Simulation summary

| Compound | Space group | Method | Formation enthalpy [eV atom⁻¹] |
|---|---|---|---|
| Mn4NiRh2Pd | P4/mmm | r2SCAN | -0.41 |
| monoclinic Ca2CoMnO6 (calcium cobalt manganese oxide) | P21/c | r2SCAN+U | -2.20 |
| monoclinic HgSeS2 | C2/c | r2SCAN | -0.04 |
| orthorhombic CrOBr | Pmmn | r2SCAN | -1.78 |